DFT results

We ran PW6B95-D3(BJ) on a saddle from the learned potential OrbMol-v2 on the gas-phase oxidative addition NiCl2 + H2 → NiH2Cl2 (remark: not checked against measurements; DFT didn't confirm this saddle) and found that its transition-state electronic energy relative to the separated reactants (quintet path, step 1 of 2) is 508.3 kJ/mol and its transition-state electronic energy relative to the separated reactants (quintet path, step 2 of 2) is 406.4 kJ/mol.

When the gas-phase silylation CoCp(CO)2 + SiH4 → Co(SiH3)(CO)2 + CpH is calculated with PW6B95-D3(BJ) on a saddle from the learned potential OrbMol-v2 (remark: not checked against measurements; DFT didn't confirm this saddle), the electronic energy change from the separated reactants to the transition structure on the singlet potential energy surface is 201.2 kJ mol⁻¹.

When the gas-phase ligand exchange Ir(acac)(CO)2 + AlI3 → IrI(CO)2 + Al(acac)I2 (acac: acetylacetonate) is calculated with PBE0-D3(BJ) on a saddle from the learned potential OrbMol-v2 (remark: not checked against measurements; DFT didn't confirm this saddle), the transition-state energy without ZPE or thermal corrections vs. the free reactants (singlet route, step 2 of 2) is -126.0 kJ mol⁻¹.

When the gas-phase formation of Ir(C2H5)F5 and Zn(C2H5)F from IrF6 and Zn(C2H5)2 via ligand exchange is calculated with r²SCAN-D4 on a saddle from the learned potential OrbMol-v2 (remark: not checked against measurements; DFT didn't confirm this saddle; strong spin-orbit coupling is left out), the transition-state electronic energy relative to the separated reactants (quartet path, step 1 of 2) is -124.5 kJ/mol.

We ran PW6B95-D3(BJ) on a saddle from the learned potential OrbMol-v2 on the gas-phase oxidative addition Ir(EtCp) + CH4 → IrH(EtCp)(CH3) (remark: not checked against measurements; DFT didn't confirm this saddle; strong spin-orbit coupling is left out) and found that its transition-state electronic energy relative to the separated reactants (triplet path, step 1 of 2) is -3.9 kJ/mol.

When the reaction WOCl4(g) + Si2H6(g) → WO(SiH3)Cl3(g) + SiH3Cl(g) is calculated with ωB97M-V on a saddle from the learned potential OrbMol-v2 (remark: not checked against measurements; DFT didn't confirm this saddle), the electronic energy change from the separated reactants to the transition structure on the singlet potential energy surface is 126.4 kJ mol⁻¹.

We ran PW6B95-D3(BJ) on a saddle from the learned potential OrbMol-v2 on the vapor-phase oxidative addition (OA) step RhCl3 + H2 → RhH2Cl3 (remark: not checked against measurements; DFT didn't confirm this saddle; a ground state's spin is unsure; a far lower saddle may exist) and found that its transition-state energy without ZPE or thermal corrections vs. the free reactants (singlet route, step 1 of 2) is -3.9 kJ mol⁻¹.

We ran r²SCAN-D4 on a saddle from the learned potential OrbMol-v2 on the vapor-phase oxidative addition (OA) step Ru(C6H6) + H2 → RuH2(C6H6) (remark: not checked against measurements; DFT didn't confirm this saddle) and found that its electronic energy change from the separated reactants to the transition structure on the singlet potential energy surface is 33.9 kJ mol⁻¹ and its transition-state electronic energy relative to the separated reactants (triplet path, step 1 of 2) is -5.3 kJ/mol.